Computed values

- Hacac adsorbed on Ni/Si-terminated NiSi(010) (axes b < a < c), Hacac: acetylacetone (enol): rev-vdW-DF2 shortest O–Si bond length between adsorbate and surface 1.74 Å, shortest C–Ni bond length between adsorbate and surface 2.23 Å, shortest C–Si bond length between adsorbate and surface 2.00 Å, longest carbon-carbon bond length in the adsorbate 1.52 Å, maximum C-O bond length within the adsorbate 1.52 Å
- EtOH adsorbed on α-quartz SiO2(0001) with 9.7 F per nm², coverage 0.70 per nm², intact: r²SCAN+rVV10 shortest bond from adsorbate O to surface Si 2.07 Å, shortest O-H···F hydrogen bond length, from adsorbate H to acceptor F 2.02 Å, largest C-O bond length change upon adsorption 0.028 Å, largest C-H bond length change upon adsorption -0.010 Å
- dmap adsorbed on Ni-terminated δ-Ni2Si(100) (axes b < a < c) precovered with 15.3 Si per nm², 1.05 nm² cell, dmap: 1-dimethylamino-2-propoxide: rev-vdW-DF2 shortest O–Si bond length between adsorbate and surface 1.70 Å, shortest N–Si bond length between adsorbate and surface 2.19 Å, longest carbon-carbon bond length in the adsorbate 1.53 Å, C-O bond length of the adsorbed species 1.43 Å, maximum C-N bond length within the adsorbate 1.50 Å
- OH adsorbed on 4H-SiC(000-1) with monolayer H termination of the top C atoms, coverage 1.02 per nm², intact: r²SCAN+rVV10 (remark: a bond of the surface opens) shortest bond from adsorbate O to surface Si 1.69 Å, largest O-H bond length change upon adsorption -0.014 Å
- MoO2Br2 adsorbed on the silicon-terminated (112) face of tetragonal MoSi2 already covered with 8.1 chlorine atoms per square nanometer, 1.24 nm² cell: rev-vdW-DF2 (remark: the surface itself rearranges; an adsorbed state may be short-lived; the layer has a lower arrangement that the search missed; may include a further rebuilding of the surface) shortest O–Si bond length between adsorbate and surface 1.65 Å, maximum Mo-Br bond length within the adsorbate 2.44 Å, maximum Mo-O bond length within the adsorbate 1.90 Å
- H2O adsorbate on a bare β-Si3N4(0001) slab, coverage 0.67 per nm², reacted: split into OH (on Si) and H (on N), 1 O-H bond opened: r²SCAN+rVV10 (remark: the surface is metastable, as it has a lower form) shortest bond from adsorbate O to surface Si 1.60 Å, shortest bond from adsorbate H to surface N 1.01 Å, shortest O-H···N hydrogen bond length, from adsorbate H to acceptor N 1.89 Å
- H2O adsorbed on an IrSi(011) slab (axes b < a < c), Si-terminated and precovered with 15.3 Si per nm², 1.57 nm² cell: rev-vdW-DF2 (remark: the surface itself rearranges; the layer is metastable) shortest O–Si bond length between adsorbate and surface 2.02 Å, maximum O-H bond length within the adsorbate 1.00 Å